Computed values

formula  space group  theory  total magnetic moment per atom [Bohr magnetons per atom]
AcPbPt  P-62m  r2SCAN meta-GGA  0.0